First-principles data

TeAsBr (space group P3m1) by r²SCAN+D4 -> average volume per atom 29 Å^3/atom